Computed values

- AgAu3Zn4 (space group No. 166): r2SCAN calculated energy band gap 0.0 eV
- Cl6CsRbSn (space group No. 149): HSE06 calculated energy band gap 4.4 eV
- Ce4Cs2Cu4S9 (space group No. 12): r2SCAN calculated energy band gap 0.0 eV
- layered monoclinic germanium(IV) selenide: HSE06 calculated energy band gap 2.4 eV [measured: band gap = 2.5 eV (crystalline)]